Simulation summary

Q: What does HSE06+D3 give for PbZrS3 (Pnma, orthorhombic)?
A: The net magnetic moment is 0.00 μB per atom.

In the lab, ZnSe (F-43m) shows a shear modulus of 29.1 GPa. In the lab, ZnSe (zincblende, F-43m) shows a Young's modulus of 67 GPa.
Task: estimate the r²SCAN result for rock salt ZnSe.
Answer: shear modulus 41 GPa and Young's modulus 105 GPa

Q: What does HSE give for Zn2BeO3 (Imm2, orthorhombic)?
A: The volume is 10.0 Å³ per atom.

Q: What does r²SCAN give for chalcopyrite ZnSnSb2?
A: The volume is 31.6 Å³ per atom.

Task: estimate the strained cells' stresses (r2SCAN) result for CuBe2GaS4 (I-42m, tetragonal).
Answer: longitudinal modulus, as AMSET was given it 162 GPa

In the lab, Ti2InN (P63/mmc) shows a density of 6.54 g/cm³ (theoretical density from lattice parameters).
Task: estimate the r²SCAN result for Ti2InN MAX phase.
Answer: density 6.52 g/cm³, energy above competing phases -52 meV/atom, cohesive energy 5.35 eV/atom and states at Fermi level 0.54 per eV per atom

Task: estimate the r2SCAN+U result for the (10-1) surface plane of NiAsO3 (P1, triclinic) (remark: may be polar).
Answer: surface energy 0.88 J/m²

Task: estimate the r2SCAN+U result for ZnFe2Sb2O8(OH)2 (P2_1/c, monoclinic).
Answer: volume 12.0 Å³ per atom

Task: estimate the r²SCAN result for the (310) surface plane of Sc3Se3S (I4_132, cubic).
Answer: surface energy 0.59 J/m²

Q: What does r2SCAN with independent particles and HSE06's gap, at long wavelengths give for AuSeO3 (P-1, triclinic)?
A: The long-wave birefringence by independent particles is 0.315 and the long-wave refractive index by independent particles is 2.13.

Q: What does r2SCAN+rVV10 give for TlLa4Te3 (I4/mmm, tetragonal)?
A: The formation energy is -1.55 eV per atom.

Task: estimate the r²SCAN result for Cu4Au5 (I4/mmm, tetragonal).
Answer: bulk modulus 156 GPa